According to r2SCAN, AgGa2S3I (Cm, monoclinic) has a unit-cell parameter a of 12.84 Å, a unit-cell parameter b of 3.750 Å, a c of 7.268 Å, a crystal density of 4.520 g/cm³, a mean nearest-neighbor separation of 2.350 Å and an angle between the a and c axes of the conventional cell of 98.95 °. According to r2SCAN+rVV10, MgLa2Te4 (R-3m, rhombohedral) has a cell volume per atom of 35.7 Å3/atom.